Computed values

With r2SCAN meta-GGA, we obtain for SrBa$_{2}$S$_{3}$ (space group P-3m1) an atomic volume of 31.2 Å³ per atom. Calculations on gallium-site cadmium (Cd$_{\mathrm{Ga}}$) (5-fold site) in Ga$_{3}$PtBa (space group C2/c) (substitution level 1/18) with HSE12s yield a DOS near E$_{F}$ (about ±0.4 eV) of 0.397 states/eV per atom. Calculations on the (100) surface of Cs2SnBr4I2 (space group I4/mmm) (4.0 Å film) with HSE06 hybrid DFT yield an electron affinity of 4.27 eV. Calculations on a neutral vacancy on the oxygen sublattice (V$_{\mathrm{O}}$) (site 3 of 4) in Ti$_{2}$PbCaO$_{6}$ (space group Amm2) (30-atom simulation cell) with HSE06 hybrid DFT yield a mean outward relaxation of the nearest neighbours around the defect of 0.072 Å and a maximum change in position of a host atom of 0.372 Å. Calculations on the (10-10) face of GaNi$_{2}$Y (space group P6$_{3}$/mmc) (film 10.6 angstroms in thickness) with GAM (remark: doubtful) yield a DOS near E$_{F}$ (about ±0.2 eV) of 0.754 states/eV per atom. Calculations on δ-SnAu with HSE06 hybrid DFT yield a DOS near E$_{F}$ (about ±0.4 eV) of 0.301 states/eV per atom. Calculations on silicon-site germanium (Ge$_{\mathrm{Si}}$) in Al$_{2}$CaSiO$_{6}$ (space group Cc) (substitution level 1/4) with GW (G0W0 from r²SCAN) yield a theoretical widest band gap in the vicinity of the Fermi level of 7.202 eV and a theoretical HOMO-LUMO gap of 7.202 eV. With r2SCAN meta-GGA, we obtain for the (100) face of Nb$_{2}$CN (space group Imm2) (film 8.9 angstroms in thickness) a workfunction of 4.04 eV. Calculations on neutral antisite palladium on the gold sublattice (Pd$_{\mathrm{Au}}$) (site 1 of 2) in Au$_{3}$Pd$_{12}$Mn (space group P4/mmm) (32-atom simulation cell) with r²SCAN+rVV10 yield a DOS near E$_{F}$ (about ±0.4 eV) of 1.080 states/eV per atom and a maximum site-projected spin moment of 4.268 μ_B. Calculations on an atomically thin sheet of ordered SnSe$_{1.5}$S$_{0.5}$ with DFT-LDA yield an electron affinity of 5.55 eV. With DFT (PBEsol), we obtain for a slab cut parallel to the (0001) plane of AgRu$_{2}$Y$_{4}$ (thickness ≈ 8 Å, indices referred to the ordered cell) a workfunction of 2.66 eV. Calculations on Ni$_{3}$MnBa$_{4}$As$_{4}$N$_{2}$ (space group P1) with r2SCAN meta-GGA (remark: doubtful) yield a net spin moment of 0.20 μB/atom. Calculations on LiBr (space group P4$_{2}$/mnm) with HSE06 hybrid DFT yield a theoretical widest band gap in the vicinity of the Fermi level of 6.162 eV and a theoretical HOMO-LUMO gap of 6.162 eV. Experimentally, LiBr (rock salt, Fm-3m) has a band gap of 7.6 eV (mostly low-temperature values). With r2SCAN meta-GGA, we obtain for Hf substituting for Zr (site 1 of 2) in Zr4TiC5 (space group C2/m) (1 in 12) a DOS near E$_{F}$ (about ±0.4 eV) of 0.143 states/eV per atom. With r2SCAN meta-GGA, we obtain for the (100) face of AlSc$_{2}$Y$_{2}$N$_{5}$ (space group C2/m) (film 14.1 angstroms in thickness) a nearest-neighbor distance averaged over all atoms of 2.141 Å, a slab thickness d between the centres of the outermost atoms of 12.82 Å and a shortest interatomic distance d$_{min}$ of 1.852 Å. Calculations on neutral antisite lanthanum on the indium sublattice (La$_{\mathrm{In}}$) (12-fold site) in In$_{5}$AuLa (space group P4/mmm) (28-atom supercell, referenced to the pure elements) with DFT (PBEsol) (remark: doubtful) yield an E$_{form}$ of 0.10 eV.